rev-vdW-DF2 predicts that Cl<sub>2</sub>SSnZn in Cmcm has a computed VBM–CBM gap of 2.11 eV.
AM05 predicts that Ge<sub>4</sub>LuTiZr<sub>4</sub> in P4/m has a computed VBM–CBM gap of 0.00 eV.
B1WC gives Cs<sub>2</sub>NaP in P6<sub>3</sub>/mmc a computed VBM–CBM gap of 1.25 eV.
GLLB-SC predicts that β-cristobalite O<sub>2</sub>Si in I-42d has a computed VBM–CBM gap of 10.30 eV. As measured, O2Si (amorphous, fused silica) has a band gap of 8.7 eV.
HSE gives CoFeGa<sub>2</sub>Hf<sub>2</sub>Ir<sub>2</sub> in P-4m2 a computed VBM–CBM gap of 0.00 eV.
GGA-PBEsol predicts that MnNiPdPt in Pmmm (in the MnCoPtNi lattice) has a computed VBM–CBM gap of 0.00 eV.
GGA-PBEsol gives CuIn<sub>8</sub>Ni<sub>2</sub>Pd in P422 a computed VBM–CBM gap of 0.00 eV.
GGA-PBEsol gives AlLaO<sub>6</sub>ScY in R3 (-1% axial strain in the [11-20] direction) a computed VBM–CBM gap of 4.35 eV.